First-principles data

According to MACE-MPA-0 (machine-learned potential), cubic CdIn4O8Zn (F-43m) has a bulk modulus K of 130 GPa. At the DFT-PBEsol level, Cs2LiGaCl6 (Fm-3m) shows a bulk modulus K of 26 GPa.